With transition-state theory on optB88-vdW//r2SCAN+rVV10, we obtain for the reaction [C2H5O]* + Ru(EtCp)2 → EtCp* + [C2H5O]Ru(EtCp) (Ru(EtCp)2 = bis(ethylcyclopentadienyl)ruthenium) at a full inhibitor layer of ethanol (bound by EtOH → C2H5O* + ½ H2; 5.9 per nm²) on bare Mo(110) (1.54 nm² cell, gas at 10 Pa) (remark: not checked against measurements; a structure isn't fully relaxed; an inhibitor lifts off the surface, over an unknown barrier; from a constrained structure, not a true saddle; with estimated vibrations) a log10(k/s⁻¹) from the adsorbed state at 250 °C of -38.8. With PBEsol on r2SCAN geometries, we obtain for interstitial Mn (Mn$_{\mathrm{i}}$) diffusion in WC (tungsten carbide) (P-6m2, no. 187) a magnetic moment of Mn at the transition state of 0.0 μ_B. With r2SCAN+rVV10, we obtain for the etch step (*Ge)2(*GeH)SiF + HF(g) → (*Ge)(*GeH)SiF2 + *GeH (HF breaking the Si-Ge back bond; Ge in place of three of the site's Si neighbours) on Si(100)-(2×1), with one H on each dimer atom (1.18 nm² cell) (remark: this method missed its lab check on barriers) an activation barrier relative to the adsorbed state of 1.47 eV, an E$_{TS}$ relative to the separated reactants of 1.10 eV and a barrier height for the reverse reaction of 1.86 eV. Calculations on layered hexagonal (held flat) ZnO with Mg on 50% of the cation sites (clamped to the wurtzite phase's (0001) plane at +2% biaxial strain, one quasi-random Zn24Mg24O48 cell) with r2SCAN+rVV10 (remark: not checked against measurements) yield a film energy relative to the wurtzite-type film of 65.8 meV per formula unit. Calculations on a vacancy on the Co sublattice in CoSi (cobalt monosilicide) (P2$_1$3, no. 198) with RPBE + transition-state theory with r2SCAN vibrations (remark: the same calculation in r2SCAN missed its lab check on diffusion in compounds) yield a log10 D$_d$ (D$_d$ in cm²/s, diffusivity of the defect itself, T = 300 °C) of -27.2. Calculations on F_i defect in amorphous In-Zn oxide, cation ratio In:Zn = 5:1 (net charge -1, threefold-coordinated fluoride, F–In distances 2.21, 2.32, 2.36 Å) with r2SCAN (remark: a learned potential made the glass) yield a highest defect-mode frequency in the harmonic, fixed-host approximation of 360 cm^-1 and a Bader effective charge of that F of -0.82 e. With scalar-relativistic PBE0, we obtain for an isolated pair of neutral Sb and Tl atoms (lowest electronic state found, head-on collision, by centre-of-mass energy) (remark: not checked against measurements) an apsis of the collision at 300 eV of 1.038 angstrom, an apsis of the collision at 1000 eV of 0.777 angstrom and an apsis of the collision at 3000 eV of 0.571 angstrom. Calculations on C11b MoSi$_2$ (112)[1-10] symmetric tilt grain boundary containing interstitial O (one solute per 0.82 nm² of boundary area) with RPBE (remark: not checked against measurements) yield a solute-induced change in the work of separation per solute atom in the Rice-Wang model, lowest-energy site on either fracture surface (negative = embrittling) of -2.89 eV. Calculations on a free pair of neutral silicon and krypton atoms (lowest-energy state found, with respect to the isolated atoms) with scalar-relativistic MP2 (remark: not checked against measurements) yield an interaction energy at a separation of 1.8 Å of 5.067 eV, an interaction energy at a separation of 2 Å of 2.376 eV, an interaction energy at a separation of 2.2 Å of 1.104 eV, an interaction energy at a separation of 2.4 Å of 0.488 eV, an interaction energy at a separation of 2.6 Å of 0.184 eV and an interaction energy at a separation of 2.8 Å of 0.038 eV. With r2SCAN ΔSCF on HSE06 geometries, we obtain for a Si atom (bonded to 1 O at 1.66 Å, 2 Si at 2.38 to 2.44 Å and 1 Ge at 2.40 Å; 0.7 Å into the Si0.5Ge0.5 from the interface) in a stack of SiO$_2$/relaxed Si$_{0.5}$Ge$_{0.5}$(001) (remark: atoms' shifts narrowly missed their lab check; one small model of the interface; the alloy is an ordered stand-in; the frozen core made Si's shifts 12% too large in test molecules) a Si 2p binding energy shift relative to the average inside the Si$_{0.5}$Ge$_{0.5}$ layer of 0.95 eV. With HSE06 (relaxed in HSE06), we obtain for interstitial H in amorphous In-Sn oxide (In:Sn = 9:1) (153-atom sample no. 5) (remark: a learned potential made the glass; the activation energy is too high, to judge by measurements) an effective long-range hopping barrier with the deepest site as energy zero, charge +1 of 1.08 eV. Calculations on Cl at an interstitial site in yttrium aluminum garnet (YAG) with DD-RSH-CAM yield a shortest Cl–O bond length, q = +3 of 1.61 angstrom and a shortest Cl–O bond length, q = +1 of 1.63 angstrom.